Simulation summary

When an O atom (bonded to 2 In, 1 Ga and 1 Zn at 1.81 to 2.30 Å) in InGaZnO4 with an amorphous structure (defect-free, melt-quenched sample 8) is calculated with r²SCAN with semicore states (remark: such values missed their lab check; a learned potential made the glass; the sign means little, as η is near 1), the quadrupole coupling C_Q of ¹⁷O is -3.16 MHz.
We ran r2SCAN on an O atom (bonded to 1 In and 2 Ga; 3.25 Å from the defect) at interstitial H (charge +1; as a hydroxyl; nearest metals In at 2.6 Å, In at 2.7 Å, Ga at 2.8 Å, In at 2.8 Å and Ga at 2.9 Å) in amorphous oxide of In and Ga in the atomic ratio 1:1 (remark: such values missed their lab check; a learned potential made the glass) and found that its quadrupole coupling C_Q of ¹⁷O is 5.00 MHz and its field-gradient asymmetry η is 0.56.
We ran HSE06 on r²SCAN geometries on an O atom (bonded to 3 In and 1 Zn; 2.94 Å from the defect) at an O vacancy (charge 0; the missing O was bonded to 3 In and 1 Zn; nearest metals Zn at 1.9 Å, In at 2.1 Å, In at 2.2 Å, In at 2.7 Å and Zn at 3.3 Å) in amorphous oxide of In and Zn in the atomic ratio 1:1 (remark: such values missed their lab check; a learned potential made the glass; the structure isn't a minimum in HSE06; it may ionize in a larger cell) and found that its quadrupole coupling C_Q of ¹⁷O is -2.63 MHz.
When an O atom (bonded to 2 In, 1 Ga and 1 Zn; 3.81 Å from the defect) at interstitial H (charge +1; as a hydroxyl; nearest metals In at 2.4 Å, In at 2.6 Å, In at 2.8 Å, In at 2.9 Å and In at 3.4 Å) in amorphous oxide with a metal composition of In:Ga:Zn = 3:1:2 is calculated with LAK on r²SCAN geometries (remark: such values missed their lab check; a learned potential made the glass), the quadrupole coupling C_Q of ¹⁷O is 2.66 MHz.
We ran r²SCAN with semicore states on an O atom (bonded to 2 In and 1 Ga at 1.81 to 2.14 Å) in amorphous oxide with a metal composition of In:Ga:Zn = 3:1:1 (defect-free, melt-quenched sample 3) (remark: such values missed their lab check; a learned potential made the glass) and found that its quadrupole coupling C_Q of ¹⁷O is 5.02 MHz.
When an O atom (bonded to 3 In and 1 Zn; 3.25 Å from the defect) at an O vacancy holding one H (charge -1; as H on metal; the missing O was bonded to 4 In; nearest metals In at 1.9 Å, In at 2.4 Å, In at 2.7 Å, In at 2.9 Å and In at 3.5 Å) in amorphous In-Ga-Zn oxide (In:Ga:Zn = 2:1:1) is calculated with r2SCAN (remark: such values missed their lab check; a learned potential made the glass; it may ionize in a larger cell; metals trap two of the electrons, and in HSE06 such forms are almost never as stable as charge +1), the quadrupole coupling C_Q of ¹⁷O is 0.95 MHz and the field-gradient asymmetry η is 0.56.
We ran LAK on r²SCAN geometries on an O atom (bonded to 4 Zn at 1.95 to 2.08 Å) in amorphous oxide with a metal composition of In:Ga:Zn = 5:1:6 (defect-free, melt-quenched sample 4) (remark: such values missed their lab check; a learned potential made the glass) and found that its quadrupole coupling C_Q of ¹⁷O is -2.73 MHz.
We ran r2SCAN on an O atom (bonded to 1 In, 1 Ga and 1 Zn; 2.91 Å from the defect) at interstitial H (charge -1; as H on metal; nearest metals Ga at 1.6 Å, Zn at 2.0 Å, Zn at 2.1 Å, Zn at 3.2 Å and Zn at 3.3 Å) in amorphous oxide with a metal composition of In:Ga:Zn = 1:3:6 (remark: such values missed their lab check; a learned potential made the glass; usually not the lowest form at this charge) and found that its quadrupole coupling C_Q of ¹⁷O is 6.38 MHz and its field-gradient asymmetry η is 0.47.
We ran r2SCAN on an O atom (bonded to 2 In and 2 Ga; 2.82 Å from the defect) at interstitial H (charge -1; as a hydroxyl; nearest metals Ga at 2.3 Å, In at 2.5 Å, In at 2.7 Å, In at 2.9 Å and Zn at 3.2 Å) in amorphous In-Ga-Zn oxide (In:Ga:Zn = 2:2:1) (remark: such values missed their lab check; a learned potential made the glass; metals trap two of the electrons, and in HSE06 such forms are almost never as stable as charge +1) and found that its quadrupole coupling C_Q of ¹⁷O is -2.38 MHz and its field-gradient asymmetry η is 0.83.
When an O atom (bonded to 1 Ga and 2 Zn; 3.83 Å from the defect) at an O vacancy holding one H (charge +1; as H on metal; the missing O was bonded to 4 Zn; nearest metals Zn at 2.0 Å, Zn at 2.0 Å, Zn at 2.0 Å, Zn at 3.0 Å and Zn at 3.4 Å) in amorphous oxide with a metal composition of In:Ga:Zn = 1:1:4 is calculated with LAK on r²SCAN geometries (remark: such values missed their lab check; a learned potential made the glass), the quadrupole coupling C_Q of ¹⁷O is 4.81 MHz.
We ran r2SCAN on an O atom (bonded to 2 Ga and 1 Zn; 2.21 Å from the defect) at interstitial H (charge -1; as a hydroxyl; nearest metals Ga at 2.4 Å, Zn at 2.6 Å, In at 3.0 Å, Ga at 3.1 Å and Zn at 3.3 Å) in amorphous oxide with a metal composition of In:Ga:Zn = 1:3:2 (remark: such values missed their lab check; a learned potential made the glass; metals trap two of the electrons, and in HSE06 such forms are almost never as stable as charge +1; includes a lasting rearrangement of the glass) and found that its quadrupole coupling C_Q of ¹⁷O is 5.38 MHz and its field-gradient asymmetry η is 0.37.
When an O atom (bonded to 2 In and 2 Ga; 3.81 Å from the defect) at an O vacancy (charge +2; the missing O was bonded to 4 In; nearest metals In at 2.0 Å, In at 2.2 Å, In at 2.5 Å, Ga at 3.2 Å and In at 3.5 Å) in amorphous oxide of In and Ga in the atomic ratio 1:2 is calculated with HSE06 on r²SCAN geometries (remark: such values missed their lab check; a learned potential made the glass; includes a lasting rearrangement of the glass), the quadrupole coupling C_Q of ¹⁷O is 3.44 MHz.